Computed values

Compound & Space group & Case & Functional & Remark & Result \\
\hline
ruthenium aluminide (RuAl) & Pm-3m & free-standing wire, 1.47 nm across and running along [100],, 38 atoms per unit cell, composition Al19Ru19 & RPBE on rescaled r2SCAN geometries & this method missed its lab check on elements' work functions & work function 4.17 eV \\
amorphous In-Zn oxide (In:Zn = 1:5) & - & O atom (bonded to 1 In and 3 Zn; 2.25 Å from the defect) at interstitial H (charge +1; as a hydroxyl; nearest metals Zn at 2.4 Å, Zn at 2.4 Å, Zn at 2.6 Å, Zn at 2.7 Å and Zn at 2.7 Å) & HSE06 on r2SCAN geometries & such values missed their lab check; a learned potential made the glass & quadrupole coupling C_Q of ¹⁷O 3.14 MHz \\